{"compound": "Ba4Ge2Te3", "space_group": "No. 216", "system": "(210) facet", "method": "r2SCAN+rVV10", "γ_surf [J/m2]": 0.29}
{"compound": "Zr7AgGa2", "space_group": "P4/mmm", "method": "DFT-PBEsol", "formation energy per atom [eV/atom]": -0.33}
{"compound": "rhombohedral antimony(III) telluride", "space_group": "No. 166", "method": "r2SCAN+rVV10", "theoretical minimum direct energy gap [eV]": 0.29}
{"compound": "NaLiS", "space_group": "P4/nmm", "method": "DFT-r2SCAN", "theoretical density [g/cm³]": 1.97, "E_compound − E_competing phases [meV per atom]": -10, "cohesive energy [eV/atom]": 3.27}